First-principles data

crystal; space group; theory; result
tetragonal Sr₄SbAsO; I4mm; r2SCAN + SOC; undoped carriers of each sign (900 K) 1e+16 per cm³
trigonal SrMg₂N₂; P3̄m1; r2SCAN; "mean on site force constant (Sr) 115 N/m; mean on site force constant (Mg) 167 N/m; mean on site force constant (N) 147 N/m"
monoclinic Li₂PtO₃; C2/m; r2SCAN; formation energy -1.50 eV/atom
orthorhombic TbNi₄Si; Cmmm; r2SCAN; "plasma energy 4.5 eV; root mean square Fermi speed 0.42 ×10⁶ m/s; coupling weighted logarithmic mean phonon energy 20 meV; coupling weighted root mean square phonon energy 24 meV; lambda times mean square phonon energy 160 meV²; phonon energy below which half of lambda lies 19 meV"